DFT results

crystal  case  functional  remark  result
MoO2Cl2 adsorbed on aminated monoclinic HfO2(001), with 3.8 bridging NH2 and 3.8 bridging OH per nm²  coverage 0.95 per nm², intact  rev-vdW-DF2//r2SCAN+rVV10  not checked against measurements; the surface is metastable, as it has a lower form  adsorption energy (negative if bound) -1.52 eV
Si2H6 adsorbed on bare α-Al2O3(0001)  coverage 0.73 per nm², intact  r2SCAN+rVV10  not checked against measurements; at best metastable, as a reacted form is lower in r2SCAN+rVV10  adsorption energy (negative if bound) -0.81 eV
trisilylamine adsorbed on dried amorphous SiO2, with strained, exposed Si and 1.4 free OH per nm²  coverage 0.69 per nm², intact  HSE06-D3//r2SCAN+rVV10  the same calculation in r2SCAN+rVV10 missed its lab check; one small patch, and a learned potential made the glass; the surface is metastable, as it has a lower form; at best metastable, as a reacted form is lower in r2SCAN+rVV10  adsorption energy (negative if bound) -1.40 eV
GaEt3 adsorbed on bare Si(100), with buckled dimers (p(2×2))  coverage 0.85 per nm², intact  ωB97M-V//r2SCAN+rVV10  the same calculation in r2SCAN+rVV10 missed its lab check; at best metastable, as a reacted form is lower in r2SCAN+rVV10  adsorption energy (negative if bound) -1.33 eV
Ru(PhEt)(chd) adsorbed on Ru(0001) precovered with 7.5 O per nm²  1.59 nm² cell, PhEt: ethylbenzene, chd: 1,3-cyclohexadiene  RPBE//rev-vdW-DF2  the same calculation in rev-vdW-DF2 missed its lab check on clean surfaces  adsorption energy (negative if bound) 0.95 eV; change in adsorption energy from the clean surface (positive if weaker) 0.55 eV
NH3 on CH2CHCH2-precovered Mo(110) (2.7 CH2CHCH2/nm²)  1.12 nm² cell  RPBE//rev-vdW-DF2  the same calculation in rev-vdW-DF2 missed its lab check on clean surfaces  adsorption energy (negative if bound) -0.30 eV; change in adsorption energy from the clean surface (positive if weaker) 0.37 eV
SiH4 adsorbate on dimerized Si0.5Ge0.5(100), 2×1 reconstruction, every dimer atom carrying exactly one Cl  coverage 0.82 per nm², intact  ωB97M-V//r2SCAN+rVV10  not checked against measurements; one random arrangement of the alloy  adsorption energy (negative if bound) -0.16 eV
SiH3Br adsorbate on Mo3Si(110), Si-terminated  -  rev-vdW-DF2  this method missed its lab check; some starts fell apart, so it may be short-lived  adsorption energy (negative if bound) -1.63 eV; formation energy (against SiH4(g), HBr(g) and H2(g)) -2.37 eV
β-Si3N4(0001) surface bearing 6.0 NH2 and 6.0 NH per nm², with adsorbed C2H4  coverage 0.67 per nm², intact  rev-vdW-DF2//r2SCAN+rVV10  not checked against measurements  adsorption energy (negative if bound) -0.19 eV